DFT results

am-InGaZnO$_{4}$, In atom (bonded to 7 O at 2.08 to 2.61 Å), defect-free, melt-quenched sample 7 by LAK on r2SCAN geometries (remark: such values missed their lab check, which had only other elements; a learned potential made the glass) → quadrupole coupling C_Q of ¹¹⁵In 268 MHz